First-principles data

Task: estimate the r2SCAN result for the Σ5 (790)/(11 -3 0)[001] asymmetric tilt grain boundary in bcc Ta.
Answer: shortest Ta-Ta distance 2.64 Å